Calculated properties

1. Si occupying one C site near the interface between (1-100)-oriented 4H-SiC and its SiO2 overlayer, in 4H-SiC, 1.0 Å from interface 2, site coordinated by 4 Si: HSE06 (remark: one site in one model; this method missed its lab check) thermodynamic transition level ε(+1/0) relative to the 4H-SiC valence band maximum 0.44 eV, EC − ε(+1/0) of 4H-SiC 2.70 eV, ε(+1/0) − E_VBM, a-SiO2 2.94 eV, thermodynamic transition level (+1/0), energy below the conduction band minimum of amorphous SiO2 4.54 eV